Simulation summary

DFT (r2SCAN) run on Mo1 O12 Y6 (space group #148) finished: shear modulus = 71 GPa, Young's modulus = 185 GPa
a fit to the RPA's screening (on r2SCAN's bands) run on ordered Ga0.5Al0.5N (space group #156) finished: inverse range of the screening = 1.40 Å⁻¹
r2SCAN+rVV10 run on F6 Sn1 Zr1(001) slab (space group #13) finished: surface energy = 0.45 J/m2
r2SCAN+rVV10 run on B1 K1 Se3 Tl2 (space group #11) finished: density = 6.01 g/cm³, energy above competing phases = 5 meV/atom, cohesive energy = 3.47 eV/atom
r2SCAN+rVV10 run on wurtzite cadmium telluride, point defect Ga_i finished: volume that one added Ga atom takes up = 20.5 Å³, change of the cell's net moment with one Ga atom added = 0.00 μB
hybrid DFT (HSE06) run on Mg2SnGeN4 (space group Pmn21) finished: static dielectric constant = 8.8
DFT (r2SCAN) run on Ca6 O8 Pb1(311) slab (space group #225) finished: surface energy = 1.33 J/m2
DFT (r2SCAN) run on Ag1 In1 Te3 Zn1(010) slab (space group #8) finished: ionization potential = 5.31 eV
DFT (r2SCAN) run on Cu1 Ta2 Te4(10-2) slab (space group #6) finished: surface energy = 0.33 J/m2
hybrid DFT (HSE06) run on tricalcium aluminate (Ca3Al2O6) (space group #139) finished: calculated least direct gap = 4.41 eV, density = 3.55 g/cm³, energy above competing phases = 54 meV/atom [measured: Ca3Al2O6 (cubic, Pa-3): density 3.04 g/cm³ (298 K)]
DFT (r2SCAN) run on Mo1 O32 Zr15 (space group #1) finished: volume = 11.7 Å³/atom
DFT (r2SCAN) run on Hf4 N5 Nb1 (space group #87) finished: density = 12.72 g/cm³, energy above competing phases = 47 meV/atom, cohesive energy = 7.34 eV/atom, states at Fermi level = 0.22 per eV per atom
r2SCAN, against HSE06's band edges run on Cu2 In2 S5 Zn1 (space group #8), point defect Sb_S finished: defect's deepest level, from the nearer band edge = 0.49 eV
r2SCAN+rVV10 run on B1 N3 Zr4 (space group #221) finished: shear modulus = 162 GPa, Young's modulus = 397 GPa
r2SCAN, harmonic run on Ba1 Ge2 Rh3 (space group #74) finished: lowest optical phonon at Γ (negative if imaginary) by r2SCAN = 58 cm⁻¹, highest phonon at Γ without the LO shift by r2SCAN = 266 cm⁻¹, lowest phonon among the waves that double the cell (negative if imaginary) by r2SCAN = 6 cm⁻¹, most imaginary phonon (negative, or 0 if there is none) by r2SCAN = 0 cm⁻¹, top of the phonon spectrum by r2SCAN = 274 cm⁻¹, mean phonon frequency by r2SCAN = 147 cm⁻¹
DFT (r2SCAN) run on B6 Ni21 Y2 (space group #225) finished: volume = 10.2 Å³/atom
r2SCAN+rVV10 run on Cd2 Hg1 S2 Se1 (space group #36) finished: volume = 26.3 Å³/atom
r2SCAN+rVV10 run on Hf2Rh (space group Fd-3m) finished: density = 13.26 g/cm³, cohesive energy = 7.03 eV/atom, states at Fermi level = 0.799 per eV per atom
RPBE run on Ca2 P2 Pd5(001) slab (space group #123) finished: adsorption energy of H by RPBE = -0.024 eV, adsorption energy of CO by RPBE = -0.40 eV, adsorption energy of H less that of CO by RPBE = 0.38 eV
hybrid DFT (HSE06) run on Ag16In15OsTe24Se8 (space group P1) finished: calculated band gap = 0.55 eV
hybrid DFT (HSE06) run on Ag1 Te1 Y2 (space group #63) finished: calculated band gap = 0.00 eV
DFT (r2SCAN) run on C1 N3 Zr4 (space group #166), Sn at infinite dilution finished: heat of solution of Sn = 3.77 eV, heat of solution of Sn at saturation = 3.77 eV, change of volume by one atom of Sn = 0.9 Å³
r2SCAN+rVV10 run on Cu2 Hg1 S1 Se3 Sn1 (space group #8) finished: shear modulus = 21 GPa, Young's modulus = 58 GPa
DFT (PBEsol) run on HfTaN (space group P4/nmm), interstitial F finished: binding energy of one added F atom = 0.43 eV, volume that one added F atom takes up = 6.1 Å³, change of the cell's net moment with one F atom added = 0.00 μB
hybrid DFT (HSE06) run on As1 Cu1 Ge1 Se1 (space group #29) finished: calculated band gap = 0.70 eV
r2SCAN+rVV10 run on calcium triflate (CaC2S2O6F6) (space group #148) finished: shear modulus = 6 GPa, Young's modulus = 15 GPa
DFT (r2SCAN) run on Cu3 Si2 Sr1(11-21) slab (space group #191) finished: surface energy = 0.74 J/m2
DFT (PBEsol) run on antiperovskite Sc3InN (space group #221) finished: magnetic moment = 0.00 μB/atom
r2SCANh run on Cu3 Se2 Tl1 (space group #12) finished: calculated least direct gap = 0.99 eV, calculated band gap with spin-orbit coupling = 0.68 eV, density = 7.73 g/cm³, energy above competing phases = -3 meV/atom
r2SCAN+rVV10 run on Sb3 Y5 (space group #193), spin polarisation off finished: volume = 27.3 Å³/atom
HSEsol run on C1 Sb32 Sn16 Zn15 (space group #81) finished: magnetic moment = 0.00 μB/atom
r2SCAN0 run on Ag8 Bi7 F32 Ir1 (space group #12), spin polarisation off finished: density = 7.21 g/cm³